Computed values

HfCo12B6 in R-3m by r²SCAN => mean Bader charge (Hf) 1.91 e, mean Bader charge (Co) 0.02 e, mean Bader charge (B) -0.36 e
La2InGe2 in Pbam by r²SCAN => mean Bader charge (La) 1.37 e, mean Bader charge (In) -0.55 e, mean Bader charge (Ge) -1.10 e
Ag5Ga2Al2 in C2/m by r²SCAN => mean Bader charge (Ag) -0.31 e, mean Bader charge (Ga) -0.01 e, mean Bader charge (Al) 0.77 e
C18H17ClFNOS in P21 by r2SCAN+rVV10 => mean Bader charge (C) 0.11 e, mean Bader charge (H) 0.08 e, mean Bader charge (O) -1.23 e, mean Bader charge (N) -1.24 e, mean Bader charge (S) 0.00 e, mean Bader charge (Cl) -0.23 e